Calculated properties

Hf2AlN MAX phase (P63/mmc), (10-12) surface plane
functional: PBEsol
specific surface energy: 2.10 J/m^2

Ti2Ta2Ni2C (I-4m2)
functional: r2SCAN
net spin moment: 0.00 μ_B/atom

In7AlSb8 (F-43m)
functional: HSE06
N_v*K* for holes (HSE06): 1.8
HSE06 hole effective mass along the lightest direction: 0.36 m_0
largest principal hole effective mass (HSE06): 0.36 m_0
min[E_VB1(k) − E_VB2(k)] for the top two valence bands near the VBM (HSE06): 0.00 eV
assured hole Fermi surface complexity factor (HSE06): 1.8
assured valence-band density of states effective mass at the HSE06 level: 0.53 m_0

NbOBr2Cl (P-421m)
functional: evGW0
calculated VBM–CBM gap: 4.19 eV